Simulation summary

HISS gives the (1 1 0) surface of Ta$_5$Ru$_3$ (No. 123) (11.2 Å film) a workfunction of 4.68 eV.

GW (G0W0 from r2SCAN) gives Se substituting for S in CdI2-type SiS2 (P-3m1) (5.56% Se) a computed largest energy gap near the Fermi level of 2.399 eV and a computed gap between the highest occupied and lowest unoccupied levels of 2.399 eV.

HSE03 predicts that the point defect Bi$_{Sb}$ in Sr$_2$Rh$_5$Sb$_4$ (No. 69) (1 in 12) has a DOS within ~0.4 eV of E$_F$ of 0.443 states/eV per atom.

r2SCAN gives the point defect V$_{Si}^{×}$ in Zr$_2$Cr$_3$Si (No. 194) (36-atom cell) an average outward displacement of the defect's nearest neighbors of 0.003 angstrom and a max. displacement of host atoms of 0.019 angstrom.

HSE06 gives S substituting for O (next to 3 Ni) in Ni3ZnO7 (R-3) (1 in 28) a ΔE$_{sub}$ of 1.29 eV.

EAM (force field) predicts that MoFe$_2$Co$_2$ (No. 2) has a Voigt–Reuss–Hill shear modulus of 70.22 GPa, an aggregate Young's modulus Y (VRH) of 186.8 GPa, a Poisson's ratio from the Hill-averaged bulk and shear moduli of 0.330, a polycrystalline longitudinal elastic wave velocity v$_l$ of 5.597 km s⁻¹, a polycrystalline shear wave velocity of 2.821 km s⁻¹ and an elastic-constant Debye temperature T$_D$ of 408.5 K.

mBEEF predicts that Pd$_2$B (No. 58) has a DOS within ~0.4 eV of E$_F$ of 0.248 states/eV per atom.

r2SCAN gives Ca3Pt4Si2 (C2/m) a lattice parameter a of 10.60 angstrom, a b of 4.248 angstrom and a length of lattice vector c of 8.379 angstrom.

SG4 predicts that the point defect V$_{Pt}^{×}$ in lanthanum platinum bismuthide (No. 186) (54-atom cell) (remark: doubtful) has a DOS within ~0.4 eV of E$_F$ of 0.382 states/eV per atom.

PBEsol gives Fe substituting for Mo (next to 4 Mo and 4 W) in WMo3 (Fm-3m) (4.17% Fe) (remark: doubtful: the moment doesn't fit the electron count, so bands are partly filled on this k-mesh) a total magnetization of the cell of 3.029 μ_B and a maximum atom-resolved spin moment of 2.248 μ_B.

PET-OMat-S (machine-learned potential) predicts that CuAl2-type dichromium boride has a ΔH$_f$ of -0.38 eV atom⁻¹.

optPBE-vdW gives Co$_4$Pd (No. 166) a net magnetization of 1.37 Bohr magnetons per atom.